DFT results

With r2SCAN+rVV10, we obtain for a Si atom (bonded to 2 N and 2 C) of intact adsorbed SiMe2(NMe2)2 on OH-terminated anatase TiO2(001) (4.7 terminal OH nm⁻²) (coverage 0.78 per nm²) (remark: the real surface's full reconstruction is left out; at best metastable, as a reacted form is lower) a min. Si-N bond distance of 1.72 angstrom, a longest Si–N bond length of 1.83 angstrom, a min. Si-C bond distance of 1.85 angstrom, a longest Si–C bond length of 1.86 angstrom and a z − z(top heavy atom of the adsorbate-free surface) of 2.0 angstrom.